[HSE06 (partly with r2SCAN force constants) + T-matrix and Boltzmann transport] 3C-CSi (F-43m), Cr incorporated on the C sublattice, charge +1, 3 unpaired electrons, Cr relaxed off the site, like an interstitial beside a vacancy, no free-carrier scattering, 1e20 defects/cm³ (remark: the same calculation in r2SCAN missed its lab check on dopants that give free carriers; the defect's scattering is probably a little low; leaves out scattering by the defect's spin or reorientation; may not be converged in the phonon mesh): suppression of the phonon thermal conductivity at room temperature = 66 %, 300 K thermal resistivity rise due to defects = 3.6 m K/kW